Relaxed structures from a DFT study of O at the coincidence interface of Mo(110) with two sheets of graphene

They can include metastable forms and reference structures, such as a clean host or a free molecule. Learned potentials proposed many of the starting structures, and made any amorphous part.

A slab (C88Mo96O), relaxed in r2SCAN+rVV10 with the first 60 atoms held:
185
Lattice="1.8149 10.2666 0 -9.9819 5.1333 0 0 0 30.06" pbc="T T F"
C -5.473 10.73 9.573
C -4.086 11.024 9.614
C -4.894 8.398 9.722
C -5.863 9.403 9.737
C -6.438 11.729 9.739
C -3.52 8.694 9.757
C -3.122 10.023 9.778
C -3.699 12.345 9.825
C -6.036 13.057 9.795
C -4.665 13.352 9.801
C -5.284 7.086 10
C -2.564 7.698 10.038
C -6.088 4.4 10.061
C -4.325 6.07 10.112
C -2.96 6.374 10.145
C -7.204 9.109 10.107
C -1.772 10.313 10.148
C -7.791 11.437 10.077
C -6.99 14.052 10.092
C -4.173 2.376 10.19
C -4.732 4.732 10.185
C -8.411 5.111 10.191
C -7.046 5.419 10.156
C -6.639 6.76 10.165
C 1.209 7.289 10.248
C -1.184 7.99 10.241
C -8.188 10.099 10.226
C -3.769 3.719 10.337
C -2.386 4.034 10.342
C 0.403 4.657 10.347
C -1.989 5.363 10.343
C -0.193 6.996 10.321
C -8.987 7.451 10.337
C -7.604 7.77 10.289
C -0.783 9.33 10.274
C -1.373 11.651 10.318
C -8.371 13.76 10.276
C -1.795 1.696 10.385
C 0.005 3.324 10.447
C -0.593 5.658 10.414
C -9.383 6.122 10.379
C 0.618 9.624 10.358
C -0.797 0.695 10.466
C -1.396 3.029 10.454
Mo -7.962 4.524 12.526
Mo -5.227 4.489 12.514
Mo -3.43 7.044 12.519
Mo -6.158 7.075 12.505
Mo -7.042 9.609 12.515
Mo -7.939 12.18 12.54
Mo -2.529 12.222 12.537
Mo -1.604 1.899 12.626
Mo -2.489 4.467 12.597
Mo 0.206 4.518 12.61
Mo -8.897 7.095 12.6
Mo -0.707 7.073 12.592
Mo -4.327 9.641 12.594
Mo -1.64 9.649 12.56
Mo 1.114 9.608 12.603
Mo -5.235 12.199 12.588
O -6.62 10.919 4.932
C -6.331 11.652 6.142
C -6.768 10.225 6.193
C -5.742 9.236 6.449
C -4.383 9.566 6.409
C -3.973 10.917 6.405
C -4.927 11.932 6.395
C -7.331 12.644 6.487
C 0.891 5.833 6.618
C -3.404 8.568 6.568
C -2.029 8.877 6.617
C -8.139 9.954 6.592
C -2.607 11.215 6.621
C -8.685 12.312 6.55
C -3.803 7.245 6.739
C -6.148 7.947 6.734
C -1.055 7.872 6.682
C 0.32 8.18 6.682
C -1.628 10.209 6.677
C -4.554 13.235 6.669
C -6.918 13.937 6.733
C -4.025 2.268 6.819
C -5.001 3.274 6.835
C -7.351 3.979 6.781
C -0.475 5.537 6.824
C -1.455 6.543 6.779
C -5.172 6.938 6.828
C 0.718 9.505 6.82
C -4.601 4.602 6.947
C -6.951 5.295 6.932
C -5.576 5.611 6.932
C -2.825 6.24 6.852
C -7.525 7.639 6.893
C -8.508 8.653 6.881
C -0.264 10.512 6.857
C -7.892 14.943 6.903
C -1.676 1.569 7.011
C -2.655 2.575 6.994
C 0.104 3.21 7.044
C -2.252 3.906 7.034
C -0.874 4.216 7
C -3.228 4.913 6.972
C -9.304 6.002 7.037
C -7.926 6.317 6.996
C -0.3 1.876 7.086
Mo -6.164 3.215 14.708
Mo -3.447 3.212 14.74
Mo -7.05 5.778 14.701
Mo -4.333 5.789 14.698
Mo -2.513 8.336 14.733
Mo 0.204 8.344 14.741
Mo -7.935 8.356 14.732
Mo -5.224 8.353 14.702
Mo -8.848 10.924 14.735
Mo -6.142 10.929 14.714
Mo -3.435 10.903 14.725
Mo -0.724 10.903 14.747
Mo -7.06 13.487 14.734
Mo -0.7 3.216 14.78
Mo -9.772 5.779 14.768
Mo -1.611 5.782 14.761
Mo -1.616 1.932 16.973
Mo -7.956 4.495 16.957
Mo -5.246 4.502 16.956
Mo -2.527 4.503 16.963
Mo 0.214 4.498 16.97
Mo -8.859 7.061 16.963
Mo -6.141 7.063 16.954
Mo -3.431 7.068 16.956
Mo -0.698 7.061 16.97
Mo -7.048 9.631 16.961
Mo -4.335 9.632 16.953
Mo -1.615 9.628 16.967
Mo 1.109 9.633 16.971
Mo -7.958 12.2 16.965
Mo -5.238 12.198 16.955
Mo -2.525 12.2 16.964
Mo -6.149 3.217 19.192
Mo -3.429 3.216 19.193
Mo -0.702 3.215 19.19
Mo -9.775 5.781 19.192
Mo -7.053 5.782 19.192
Mo -4.333 5.782 19.192
Mo -1.611 5.781 19.191
Mo -7.957 8.348 19.193
Mo -5.238 8.346 19.191
Mo -2.52 8.349 19.19
Mo 0.205 8.348 19.197
Mo -8.866 10.914 19.197
Mo -6.144 10.914 19.191
Mo -3.428 10.916 19.191
Mo -0.706 10.915 19.198
Mo -7.053 13.481 19.19
Mo -1.61 1.931 21.426
Mo -7.962 4.5 21.427
Mo -5.241 4.498 21.426
Mo -2.518 4.497 21.427
Mo 0.205 4.499 21.426
Mo -8.869 7.066 21.427
Mo -6.146 7.065 21.426
Mo -3.425 7.063 21.426
Mo -0.703 7.066 21.428
Mo -7.053 9.629 21.426
Mo -4.332 9.631 21.425
Mo -1.611 9.633 21.428
Mo 1.113 9.63 21.428
Mo -7.961 12.197 21.428
Mo -5.24 12.199 21.425
Mo -2.519 12.2 21.427
Mo -6.148 3.216 23.557
Mo -3.425 3.216 23.555
Mo -0.702 3.215 23.556
Mo -9.777 5.782 23.555
Mo -7.055 5.78 23.556
Mo -4.331 5.783 23.556
Mo -1.61 5.781 23.555
Mo -7.961 8.347 23.554
Mo -5.239 8.348 23.556
Mo -2.519 8.349 23.556
Mo 0.205 8.348 23.555
Mo -8.869 10.913 23.554
Mo -6.145 10.914 23.555
Mo -3.426 10.915 23.555
Mo -0.703 10.916 23.555
Mo -7.053 13.48 23.556

A slab (C88Mo96), relaxed in r2SCAN+rVV10 with the first 60 atoms held:
184
Lattice="1.8149 10.2666 0 -9.9819 5.1333 0 0 0 30.06" pbc="T T F"
C -5.473 10.73 9.573
C -4.086 11.024 9.614
C -4.894 8.398 9.722
C -5.863 9.403 9.737
C -6.438 11.729 9.739
C -3.52 8.694 9.757
C -3.122 10.023 9.778
C -3.699 12.345 9.825
C -6.036 13.057 9.795
C -4.665 13.352 9.801
C -5.284 7.086 10
C -2.564 7.698 10.038
C -6.088 4.4 10.061
C -4.325 6.07 10.112
C -2.96 6.374 10.145
C -7.204 9.109 10.107
C -1.772 10.313 10.148
C -7.791 11.437 10.077
C -6.99 14.052 10.092
C -4.173 2.376 10.19
C -4.732 4.732 10.185
C -8.411 5.111 10.191
C -7.046 5.419 10.156
C -6.639 6.76 10.165
C 1.209 7.289 10.248
C -1.184 7.99 10.241
C -8.188 10.099 10.226
C -3.769 3.719 10.337
C -2.386 4.034 10.342
C 0.403 4.657 10.347
C -1.989 5.363 10.343
C -0.193 6.996 10.321
C -8.987 7.451 10.337
C -7.604 7.77 10.289
C -0.783 9.33 10.274
C -1.373 11.651 10.318
C -8.371 13.76 10.276
C -1.795 1.696 10.385
C 0.005 3.324 10.447
C -0.593 5.658 10.414
C -9.383 6.122 10.379
C 0.618 9.624 10.358
C -0.797 0.695 10.466
C -1.396 3.029 10.454
Mo -7.962 4.524 12.526
Mo -5.227 4.489 12.514
Mo -3.43 7.044 12.519
Mo -6.158 7.075 12.505
Mo -7.042 9.609 12.515
Mo -7.939 12.18 12.54
Mo -2.529 12.222 12.537
Mo -1.604 1.899 12.626
Mo -2.489 4.467 12.597
Mo 0.206 4.518 12.61
Mo -8.897 7.095 12.6
Mo -0.707 7.073 12.592
Mo -4.327 9.641 12.594
Mo -1.64 9.649 12.56
Mo 1.114 9.608 12.603
Mo -5.235 12.199 12.588
C -4.601 9.609 6.501
C -4.198 10.94 6.482
C -6.554 11.639 6.532
C -5.178 11.947 6.506
C -3.622 8.603 6.577
C -2.248 8.91 6.607
C -5.976 9.303 6.581
C -1.846 10.24 6.632
C -6.956 10.309 6.592
C -2.825 11.247 6.585
C -7.531 12.645 6.62
C -4.777 13.273 6.628
C -4.241 2.304 6.726
C -5.22 3.31 6.73
C -7.57 4.01 6.725
C 1.079 7.204 6.689
C -4.023 7.278 6.705
C -1.272 7.905 6.698
C -6.374 7.979 6.734
C 0.101 8.211 6.707
C -7.129 13.972 6.707
C -4.82 4.637 6.835
C -7.169 5.336 6.84
C -5.797 5.645 6.832
C 0.679 5.877 6.773
C -3.046 6.274 6.814
C -1.673 6.578 6.796
C -5.395 6.973 6.764
C 0.503 9.539 6.76
C -8.323 10.005 6.758
C -0.477 10.545 6.769
C -8.106 14.976 6.814
C -1.892 1.603 6.896
C -2.873 2.609 6.883
C -2.47 3.938 6.949
C -3.448 4.946 6.89
C -0.693 5.574 6.872
C -9.52 6.036 6.928
C -8.146 6.343 6.912
C -7.743 7.674 6.872
C -8.722 8.68 6.896
C -0.518 1.909 6.978
C -0.114 3.24 6.988
C -1.095 4.246 6.969
Mo -6.164 3.215 14.708
Mo -3.447 3.212 14.74
Mo -7.05 5.778 14.701
Mo -4.333 5.789 14.698
Mo -2.513 8.336 14.732
Mo 0.204 8.344 14.741
Mo -7.935 8.356 14.732
Mo -5.224 8.352 14.702
Mo -8.848 10.924 14.735
Mo -6.142 10.929 14.714
Mo -3.435 10.903 14.724
Mo -0.724 10.903 14.747
Mo -7.06 13.487 14.734
Mo -0.7 3.216 14.78
Mo -9.772 5.779 14.768
Mo -1.611 5.782 14.76
Mo -1.616 1.932 16.972
Mo -7.956 4.495 16.957
Mo -5.246 4.502 16.955
Mo -2.526 4.503 16.963
Mo 0.214 4.497 16.97
Mo -8.859 7.061 16.963
Mo -6.141 7.063 16.954
Mo -3.431 7.068 16.955
Mo -0.698 7.061 16.969
Mo -7.048 9.631 16.96
Mo -4.335 9.632 16.953
Mo -1.615 9.628 16.967
Mo 1.109 9.633 16.971
Mo -7.958 12.2 16.964
Mo -5.238 12.198 16.955
Mo -2.525 12.2 16.964
Mo -6.149 3.217 19.192
Mo -3.429 3.216 19.193
Mo -0.702 3.215 19.19
Mo -9.775 5.781 19.191
Mo -7.053 5.782 19.192
Mo -4.333 5.781 19.191
Mo -1.611 5.781 19.19
Mo -7.957 8.348 19.193
Mo -5.238 8.346 19.191
Mo -2.519 8.349 19.189
Mo 0.205 8.348 19.196
Mo -8.866 10.914 19.197
Mo -6.144 10.914 19.19
Mo -3.428 10.916 19.191
Mo -0.706 10.915 19.198
Mo -7.053 13.481 19.19
Mo -1.61 1.931 21.426
Mo -7.962 4.5 21.426
Mo -5.241 4.498 21.426
Mo -2.518 4.497 21.426
Mo 0.205 4.499 21.426
Mo -8.869 7.066 21.427
Mo -6.146 7.065 21.425
Mo -3.425 7.063 21.426
Mo -0.703 7.066 21.428
Mo -7.053 9.629 21.426
Mo -4.332 9.631 21.425
Mo -1.611 9.632 21.427
Mo 1.113 9.63 21.428
Mo -7.961 12.197 21.427
Mo -5.24 12.199 21.425
Mo -2.519 12.2 21.426
Mo -6.148 3.216 23.556
Mo -3.425 3.216 23.554
Mo -0.702 3.215 23.555
Mo -9.777 5.782 23.555
Mo -7.055 5.78 23.556
Mo -4.331 5.783 23.555
Mo -1.61 5.781 23.555
Mo -7.961 8.347 23.554
Mo -5.239 8.348 23.556
Mo -2.519 8.349 23.556
Mo 0.205 8.348 23.555
Mo -8.869 10.913 23.554
Mo -6.145 10.914 23.555
Mo -3.426 10.915 23.555
Mo -0.703 10.916 23.554
Mo -7.053 13.48 23.556

A slab (C88Mo96O), relaxed in r2SCAN+rVV10 with the first 60 atoms held:
185
Lattice="1.8149 10.2666 0 -9.9819 5.1333 0 0 0 30.06" pbc="T T F"
C -5.473 10.73 9.573
C -4.086 11.024 9.614
C -4.894 8.398 9.722
C -5.863 9.403 9.737
C -6.438 11.729 9.739
C -3.52 8.694 9.757
C -3.122 10.023 9.778
C -3.699 12.345 9.825
C -6.036 13.057 9.795
C -4.665 13.352 9.801
C -5.284 7.086 10
C -2.564 7.698 10.038
C -6.088 4.4 10.061
C -4.325 6.07 10.112
C -2.96 6.374 10.145
C -7.204 9.109 10.107
C -1.772 10.313 10.148
C -7.791 11.437 10.077
C -6.99 14.052 10.092
C -4.173 2.376 10.19
C -4.732 4.732 10.185
C -8.411 5.111 10.191
C -7.046 5.419 10.156
C -6.639 6.76 10.165
C 1.209 7.289 10.248
C -1.184 7.99 10.241
C -8.188 10.099 10.226
C -3.769 3.719 10.337
C -2.386 4.034 10.342
C 0.403 4.657 10.347
C -1.989 5.363 10.343
C -0.193 6.996 10.321
C -8.987 7.451 10.337
C -7.604 7.77 10.289
C -0.783 9.33 10.274
C -1.373 11.651 10.318
C -8.371 13.76 10.276
C -1.795 1.696 10.385
C 0.005 3.324 10.447
C -0.593 5.658 10.414
C -9.383 6.122 10.379
C 0.618 9.624 10.358
C -0.797 0.695 10.466
C -1.396 3.029 10.454
Mo -7.962 4.524 12.526
Mo -5.227 4.489 12.514
Mo -3.43 7.044 12.519
Mo -6.158 7.075 12.505
Mo -7.042 9.609 12.515
Mo -7.939 12.18 12.54
Mo -2.529 12.222 12.537
Mo -1.604 1.899 12.626
Mo -2.489 4.467 12.597
Mo 0.206 4.518 12.61
Mo -8.897 7.095 12.6
Mo -0.707 7.073 12.592
Mo -4.327 9.641 12.594
Mo -1.64 9.649 12.56
Mo 1.114 9.608 12.603
Mo -5.235 12.199 12.588
O -6.532 11.032 4.929
C -6.248 11.755 6.147
C -6.685 10.328 6.184
C -5.66 9.337 6.437
C -4.301 9.668 6.407
C -3.892 11.018 6.417
C -4.846 12.033 6.408
C -7.249 12.745 6.494
C 0.973 5.934 6.609
C -3.322 8.669 6.564
C -1.947 8.979 6.623
C -8.058 10.055 6.578
C -2.526 11.316 6.641
C -8.603 12.414 6.553
C -3.721 7.345 6.726
C -6.067 8.047 6.715
C -0.974 7.973 6.684
C 0.401 8.281 6.689
C -1.547 10.31 6.695
C -4.473 13.335 6.684
C -6.837 14.038 6.743
C -3.944 2.369 6.838
C -4.92 3.375 6.85
C -7.27 4.079 6.79
C -0.393 5.638 6.814
C -2.743 6.34 6.842
C -1.373 6.643 6.771
C -5.091 7.038 6.812
C 0.8 9.606 6.832
C -4.52 4.704 6.949
C -6.869 5.396 6.931
C -5.494 5.712 6.925
C -7.443 7.74 6.876
C -8.426 8.753 6.864
C -0.183 10.612 6.874
C -7.811 15.044 6.912
C -1.595 1.67 7.021
C -2.574 2.676 7.004
C 0.186 3.311 7.034
C -2.17 4.007 7.032
C -0.792 4.317 6.99
C -3.146 5.014 6.968
C -9.222 6.104 7.038
C -7.845 6.419 6.989
C -0.218 1.978 7.085
Mo -6.164 3.215 14.708
Mo -3.447 3.212 14.74
Mo -7.05 5.778 14.701
Mo -4.333 5.789 14.698
Mo -2.513 8.336 14.733
Mo 0.204 8.344 14.741
Mo -7.935 8.355 14.732
Mo -5.224 8.353 14.702
Mo -8.848 10.924 14.735
Mo -6.142 10.929 14.714
Mo -3.435 10.903 14.725
Mo -0.724 10.903 14.747
Mo -7.06 13.487 14.734
Mo -0.7 3.216 14.78
Mo -9.772 5.779 14.768
Mo -1.611 5.782 14.761
Mo -1.616 1.932 16.973
Mo -7.956 4.495 16.957
Mo -5.246 4.502 16.956
Mo -2.527 4.503 16.963
Mo 0.214 4.497 16.97
Mo -8.859 7.061 16.963
Mo -6.141 7.063 16.954
Mo -3.431 7.068 16.956
Mo -0.698 7.061 16.97
Mo -7.048 9.631 16.961
Mo -4.335 9.632 16.953
Mo -1.615 9.628 16.967
Mo 1.109 9.633 16.971
Mo -7.958 12.2 16.965
Mo -5.238 12.198 16.955
Mo -2.525 12.2 16.964
Mo -6.149 3.217 19.192
Mo -3.429 3.216 19.193
Mo -0.702 3.215 19.19
Mo -9.775 5.781 19.192
Mo -7.053 5.782 19.192
Mo -4.333 5.781 19.192
Mo -1.611 5.781 19.191
Mo -7.957 8.348 19.193
Mo -5.238 8.346 19.191
Mo -2.52 8.349 19.19
Mo 0.205 8.348 19.197
Mo -8.866 10.914 19.197
Mo -6.144 10.914 19.191
Mo -3.428 10.916 19.191
Mo -0.706 10.915 19.198
Mo -7.053 13.481 19.19
Mo -1.61 1.931 21.426
Mo -7.962 4.5 21.427
Mo -5.241 4.498 21.426
Mo -2.518 4.497 21.427
Mo 0.205 4.499 21.426
Mo -8.869 7.066 21.427
Mo -6.146 7.065 21.426
Mo -3.425 7.063 21.426
Mo -0.703 7.066 21.428
Mo -7.053 9.629 21.426
Mo -4.331 9.631 21.425
Mo -1.611 9.633 21.428
Mo 1.113 9.63 21.428
Mo -7.961 12.197 21.428
Mo -5.24 12.199 21.425
Mo -2.519 12.2 21.427
Mo -6.148 3.216 23.557
Mo -3.425 3.216 23.555
Mo -0.702 3.215 23.556
Mo -9.777 5.782 23.555
Mo -7.055 5.78 23.556
Mo -4.331 5.783 23.556
Mo -1.61 5.781 23.555
Mo -7.961 8.347 23.554
Mo -5.239 8.348 23.556
Mo -2.519 8.349 23.556
Mo 0.205 8.348 23.555
Mo -8.869 10.913 23.554
Mo -6.145 10.914 23.555
Mo -3.426 10.915 23.555
Mo -0.703 10.916 23.555
Mo -7.053 13.48 23.556

A slab (C88Mo96), relaxed in r2SCAN+rVV10 with the first 60 atoms held:
184
Lattice="1.8149 10.2666 0 -9.9819 5.1333 0 0 0 30.06" pbc="T T F"
C -5.473 10.73 9.573
C -4.086 11.024 9.614
C -4.894 8.398 9.722
C -5.863 9.403 9.737
C -6.438 11.729 9.739
C -3.52 8.694 9.757
C -3.122 10.023 9.778
C -3.699 12.345 9.825
C -6.036 13.057 9.795
C -4.665 13.352 9.801
C -5.284 7.086 10
C -2.564 7.698 10.038
C -6.088 4.4 10.061
C -4.325 6.07 10.112
C -2.96 6.374 10.145
C -7.204 9.109 10.107
C -1.772 10.313 10.148
C -7.791 11.437 10.077
C -6.99 14.052 10.092
C -4.173 2.376 10.19
C -4.732 4.732 10.185
C -8.411 5.111 10.191
C -7.046 5.419 10.156
C -6.639 6.76 10.165
C 1.209 7.289 10.248
C -1.184 7.99 10.241
C -8.188 10.099 10.226
C -3.769 3.719 10.337
C -2.386 4.034 10.342
C 0.403 4.657 10.347
C -1.989 5.363 10.343
C -0.193 6.996 10.321
C -8.987 7.451 10.337
C -7.604 7.77 10.289
C -0.783 9.33 10.274
C -1.373 11.651 10.318
C -8.371 13.76 10.276
C -1.795 1.696 10.385
C 0.005 3.324 10.447
C -0.593 5.658 10.414
C -9.383 6.122 10.379
C 0.618 9.624 10.358
C -0.797 0.695 10.466
C -1.396 3.029 10.454
Mo -7.962 4.524 12.526
Mo -5.227 4.489 12.514
Mo -3.43 7.044 12.519
Mo -6.158 7.075 12.505
Mo -7.042 9.609 12.515
Mo -7.939 12.18 12.54
Mo -2.529 12.222 12.537
Mo -1.604 1.899 12.626
Mo -2.489 4.467 12.597
Mo 0.206 4.518 12.61
Mo -8.897 7.095 12.6
Mo -0.707 7.073 12.592
Mo -4.327 9.641 12.594
Mo -1.64 9.649 12.56
Mo 1.114 9.608 12.603
Mo -5.235 12.199 12.588
C -4.52 9.637 6.502
C -4.116 10.969 6.496
C -6.473 11.668 6.526
C -5.097 11.976 6.515
C -3.541 8.632 6.58
C -2.167 8.939 6.62
C -5.895 9.331 6.569
C -6.875 10.337 6.576
C -2.744 11.275 6.612
C -7.449 12.674 6.616
C -4.696 13.301 6.643
C -7.489 4.039 6.735
C 1.161 7.233 6.681
C -3.942 7.306 6.701
C -1.191 7.933 6.701
C -6.293 8.008 6.721
C 0.183 8.24 6.711
C -8.242 10.033 6.739
C -1.766 10.269 6.657
C -7.048 14.001 6.713
C -4.16 2.333 6.755
C -5.14 3.339 6.752
C -4.739 4.665 6.846
C -7.088 5.365 6.845
C -5.716 5.674 6.834
C 0.76 5.905 6.756
C -2.965 6.302 6.81
C -1.592 6.606 6.79
C -5.314 7.001 6.757
C 0.584 9.568 6.775
C -0.397 10.573 6.795
C -8.025 15.005 6.826
C -1.811 1.632 6.919
C -2.792 2.637 6.906
C -3.367 4.974 6.895
C -0.612 5.601 6.86
C -9.439 6.064 6.937
C -8.065 6.372 6.913
C -7.662 7.702 6.861
C -8.641 8.708 6.882
C -0.437 1.937 6.988
C -0.032 3.269 6.985
C -2.389 3.967 6.957
C -1.013 4.275 6.965
Mo -6.164 3.215 14.708
Mo -3.447 3.212 14.74
Mo -7.05 5.778 14.701
Mo -4.333 5.789 14.698
Mo -2.513 8.336 14.732
Mo 0.204 8.344 14.741
Mo -7.935 8.355 14.732
Mo -5.224 8.352 14.702
Mo -8.848 10.924 14.735
Mo -6.142 10.928 14.714
Mo -3.435 10.903 14.725
Mo -0.723 10.903 14.747
Mo -7.059 13.487 14.734
Mo -0.7 3.216 14.78
Mo -9.772 5.779 14.768
Mo -1.611 5.782 14.761
Mo -1.616 1.932 16.972
Mo -7.956 4.494 16.957
Mo -5.245 4.502 16.955
Mo -2.526 4.503 16.963
Mo 0.214 4.497 16.97
Mo -8.859 7.061 16.963
Mo -6.141 7.063 16.954
Mo -3.431 7.068 16.955
Mo -0.698 7.061 16.969
Mo -7.047 9.631 16.96
Mo -4.335 9.632 16.953
Mo -1.614 9.628 16.967
Mo 1.109 9.633 16.971
Mo -7.957 12.2 16.964
Mo -5.238 12.197 16.955
Mo -2.525 12.2 16.964
Mo -6.148 3.217 19.192
Mo -3.429 3.216 19.193
Mo -0.702 3.214 19.19
Mo -9.775 5.781 19.191
Mo -7.053 5.782 19.192
Mo -4.333 5.781 19.192
Mo -1.61 5.781 19.19
Mo -7.957 8.348 19.193
Mo -5.238 8.346 19.191
Mo -2.519 8.348 19.189
Mo 0.205 8.347 19.197
Mo -8.865 10.914 19.197
Mo -6.144 10.914 19.19
Mo -3.428 10.915 19.191
Mo -0.706 10.915 19.198
Mo -7.052 13.48 19.19
Mo -1.609 1.931 21.426
Mo -7.961 4.5 21.426
Mo -5.24 4.498 21.426
Mo -2.517 4.497 21.427
Mo 0.206 4.498 21.426
Mo -8.869 7.066 21.427
Mo -6.145 7.064 21.426
Mo -3.425 7.063 21.426
Mo -0.703 7.065 21.428
Mo -7.053 9.629 21.426
Mo -4.331 9.631 21.425
Mo -1.61 9.632 21.427
Mo 1.114 9.63 21.428
Mo -7.961 12.197 21.427
Mo -5.24 12.198 21.425
Mo -2.518 12.2 21.426
Mo -6.147 3.215 23.557
Mo -3.425 3.216 23.554
Mo -0.702 3.214 23.556
Mo -9.777 5.781 23.555
Mo -7.055 5.78 23.556
Mo -4.331 5.783 23.556
Mo -1.609 5.781 23.555
Mo -7.961 8.347 23.554
Mo -5.238 8.347 23.556
Mo -2.518 8.349 23.556
Mo 0.206 8.348 23.555
Mo -8.868 10.913 23.554
Mo -6.145 10.914 23.555
Mo -3.426 10.915 23.555
Mo -0.703 10.916 23.554
Mo -7.052 13.48 23.556
